r2SCAN ΔSCF on r2SCAN+rVV10 geometries run on (-111)-oriented monoclinic HfO2 after surface hydroxylation (2.3 × 10¹⁴ terminal and 2.3 × 10¹⁴ bridging OH groups/cm²), surface Hf atom (bonded to 6 O, and to O of the adsorbate; 1.8 Å below the adsorbate-free surface's top heavy atom) beside intact adsorbed iPrOH, adsorbed at a surface density of 0.76 × 10¹⁴ per cm² (remark: its lab check passed, but had no case like this; less sure for a transition metal in a compound) finished: Hf 4f7/2 binding energy shift relative to the substrate peak = 0.16 eV, initial-state component of the Hf 4f7/2 binding energy shift with respect to the substrate line = 0.09 eV, final-state component of the Hf 4f7/2 CLS (referenced to the substrate line) = 0.07 eV